DFT results

## bare α-Al2O3(0001), surface Al atom (bonded to 3 O, and to Cl of the adsorbate; 0.4 Å above the adsorbate-free surface's top heavy atom) beside reacted BCl3 (split into BCl2 (on Al and O) and Cl (on Al)), coverage 0.73 per nm²
r2SCAN on r2SCAN+rVV10 geometries results
remark: other products may be lower
Al Bader charge (ground state): 2.46 e
atoms-in-molecules (AIM) charge on Al with the core vacancy present and its charge counted: 2.87 e